| Crystal | Case | Functional | Remark | Total energy minus the combined energy of 0.75 CaTiO3 and 0.25 CaZrO3, each in the perovskite structure [meV per formula unit] |
|---|---|---|---|---|
| (111)-oriented CaTiO3/CaZrO3 perovskite superlattice | alternating 3 and 1 cation planes, zero stress | r²SCAN+rVV10 | not checked against measurements | 56.0 |